CaAu2GeSe4 (space group I222), electron carriers by HSE06 with spin–orbit coupling -> Seebeck coefficient α for a doping density of 1e+18/cm³ at room temperature -391 uV/K, Seebeck coefficient α for a doping density of 1e+19/cm³ at room temperature -211 uV/K, Seebeck coefficient α for a doping density of 1e+20/cm³ at room temperature -82 uV/K, Seebeck coefficient α for a doping density of 1e+21/cm³ at room temperature -30 uV/K
Na5CuO2S (space group P4/mmm), electron carriers by r²SCAN with spin–orbit coupling -> Seebeck coefficient α for a doping density of 1e+18/cm³ at room temperature -434 uV/K, Seebeck coefficient α for a doping density of 1e+19/cm³ at room temperature -241 uV/K, Seebeck coefficient α for a doping density of 1e+20/cm³ at room temperature -88 uV/K, Seebeck coefficient α for a doping density of 1e+21/cm³ at room temperature -55 uV/K
Bi10Mo3O24 (space group C2), electron carriers by HSE06 with spin–orbit coupling -> Seebeck coefficient α for a doping density of 1e+18/cm³ at room temperature -624 uV/K, Seebeck coefficient α for a doping density of 1e+19/cm³ at room temperature -426 uV/K, Seebeck coefficient α for a doping density of 1e+20/cm³ at room temperature -236 uV/K, Seebeck coefficient α for a doping density of 1e+21/cm³ at room temperature -77 uV/K
NH4BePO4 (space group Pna21), holes by HSE06 with spin–orbit coupling -> Seebeck coefficient α for a doping density of 1e+18/cm³ at room temperature 684 uV/K, Seebeck coefficient α for a doping density of 1e+19/cm³ at room temperature 486 uV/K, Seebeck coefficient α for a doping density of 1e+20/cm³ at room temperature 291 uV/K, Seebeck coefficient α for a doping density of 1e+21/cm³ at room temperature 120 uV/K
Ru2HfSi (space group Fm-3m), electron carriers by r²SCAN with spin–orbit coupling (remark: The undoped crystal's own electrons and holes change the coefficient by 10 μV/K or more up to 10¹⁸ per cm³ at 300 K, up to 10¹⁹ at 600 K and up to 10²⁰ at 900 K, and the second set's often at heavier doping and lower temperature too. Those values, of which some even have their sign reversed, hang on the gap, and on giving electrons and holes the same relaxation time. HSE06 gives these bands a gap of 0.80 eV) -> Seebeck coefficient α for a doping density of 1e+18/cm³ at room temperature -616 uV/K, Seebeck coefficient α for a doping density of 1e+19/cm³ at room temperature -461 uV/K, Seebeck coefficient α for a doping density of 1e+20/cm³ at room temperature -268 uV/K, Seebeck coefficient α for a doping density of 1e+21/cm³ at room temperature -100 uV/K
VOF3 (space group P21/c), holes by HSE06 with spin–orbit coupling (remark: The holes are so heavy that they may hop rather than move in bands, which the calculation assumes) -> Seebeck coefficient α for a doping density of 1e+18/cm³ at room temperature 813 uV/K, Seebeck coefficient α for a doping density of 1e+19/cm³ at room temperature 615 uV/K, Seebeck coefficient α for a doping density of 1e+20/cm³ at room temperature 417 uV/K, Seebeck coefficient α for a doping density of 1e+21/cm³ at room temperature 218 uV/K
LaMg2TaN4 (space group Pmn21), electrons by HSE06 with spin–orbit coupling -> Seebeck coefficient α for a doping density of 1e+18/cm³ at room temperature -411 uV/K, Seebeck coefficient α for a doping density of 1e+19/cm³ at room temperature -219 uV/K, Seebeck coefficient α for a doping density of 1e+20/cm³ at room temperature -71 uV/K
SnTe (space group Pnma), holes by HSE06 with spin–orbit coupling -> Seebeck coefficient α for a doping density of 1e+18/cm³ at room temperature 386 uV/K, Seebeck coefficient α for a doping density of 1e+19/cm³ at room temperature 198 uV/K, Seebeck coefficient α for a doping density of 1e+20/cm³ at room temperature 67 uV/K, Seebeck coefficient α for a doping density of 1e+21/cm³ at room temperature 22 uV/K
Ba5Ti2N6 (space group P-1), holes by r²SCAN with spin–orbit coupling -> Seebeck coefficient α for a doping density of 1e+18/cm³ at room temperature 711 uV/K, Seebeck coefficient α for a doping density of 1e+19/cm³ at room temperature 512 uV/K, Seebeck coefficient α for a doping density of 1e+20/cm³ at room temperature 314 uV/K, Seebeck coefficient α for a doping density of 1e+21/cm³ at room temperature 117 uV/K
ZnRh2O4 (space group Fd-3m), electrons by r²SCAN with spin–orbit coupling -> Seebeck coefficient α for a doping density of 1e+18/cm³ at room temperature -572 uV/K, Seebeck coefficient α for a doping density of 1e+19/cm³ at room temperature -375 uV/K, Seebeck coefficient α for a doping density of 1e+20/cm³ at room temperature -189 uV/K, Seebeck coefficient α for a doping density of 1e+21/cm³ at room temperature -59 uV/K
K2PdF6 (space group P-3m1), electron carriers by r²SCAN with spin–orbit coupling -> Seebeck coefficient α for a doping density of 1e+18/cm³ at room temperature -793 uV/K, Seebeck coefficient α for a doping density of 1e+19/cm³ at room temperature -594 uV/K, Seebeck coefficient α for a doping density of 1e+20/cm³ at room temperature -396 uV/K, Seebeck coefficient α for a doping density of 1e+21/cm³ at room temperature -197 uV/K
C3H12NNaO8P2 (space group P-1), holes by r²SCAN with spin–orbit coupling (remark: The holes are so heavy that they may hop rather than move in bands, which the calculation assumes) -> Seebeck coefficient α for a doping density of 1e+18/cm³ at room temperature 711 uV/K, Seebeck coefficient α for a doping density of 1e+19/cm³ at room temperature 512 uV/K, Seebeck coefficient α for a doping density of 1e+20/cm³ at room temperature 313 uV/K, Seebeck coefficient α for a doping density of 1e+21/cm³ at room temperature 105 uV/K
CsAg3S2 (space group C2/m), holes by r²SCAN with spin–orbit coupling (remark: The undoped crystal's own electrons and holes change the coefficient by 10 μV/K or more up to 10¹⁸ per cm³ at 600 K and up to 10¹⁹ at 900 K, and the second set's often at heavier doping and lower temperature too. Those values, of which some even have their sign reversed, hang on the gap, and on giving electrons and holes the same relaxation time. r2SCAN usually makes a gap too narrow. HSE06 gives these bands a gap of 1.31 eV) -> Seebeck coefficient α for a doping density of 1e+18/cm³ at room temperature 599 uV/K, Seebeck coefficient α for a doping density of 1e+19/cm³ at room temperature 401 uV/K, Seebeck coefficient α for a doping density of 1e+20/cm³ at room temperature 206 uV/K, Seebeck coefficient α for a doping density of 1e+21/cm³ at room temperature 54 uV/K
PbSe2 (space group Pa-3), electron carriers by r²SCAN with spin–orbit coupling (remark: The undoped crystal's own electrons and holes change the coefficient by 10 μV/K or more up to 10¹⁹ per cm³ at 600 K and up to 10²⁰ at 900 K, and the second set's often at heavier doping and lower temperature too. Those values, of which some even have their sign reversed, hang on the gap, and on giving electrons and holes the same relaxation time. r2SCAN usually makes a gap too narrow. HSE06 gives these bands a gap of 0.32 eV) -> Seebeck coefficient α for a doping density of 1e+18/cm³ at room temperature -177 uV/K, Seebeck coefficient α for a doping density of 1e+19/cm³ at room temperature -103 uV/K, Seebeck coefficient α for a doping density of 1e+20/cm³ at room temperature -158 uV/K, Seebeck coefficient α for a doping density of 1e+21/cm³ at room temperature -94 uV/K
CuN3 (space group I41/amd), holes by HSE06 with spin–orbit coupling -> Seebeck coefficient α for a doping density of 1e+18/cm³ at room temperature 524 uV/K, Seebeck coefficient α for a doping density of 1e+19/cm³ at room temperature 328 uV/K, Seebeck coefficient α for a doping density of 1e+20/cm³ at room temperature 150 uV/K, Seebeck coefficient α for a doping density of 1e+21/cm³ at room temperature 47 uV/K
MgCdSi2P4 (space group I-4), electrons by r²SCAN with spin–orbit coupling -> Seebeck coefficient α for a doping density of 1e+18/cm³ at room temperature -378 uV/K, Seebeck coefficient α for a doping density of 1e+19/cm³ at room temperature -190 uV/K, Seebeck coefficient α for a doping density of 1e+20/cm³ at room temperature -63 uV/K, Seebeck coefficient α for a doping density of 1e+21/cm³ at room temperature -32 uV/K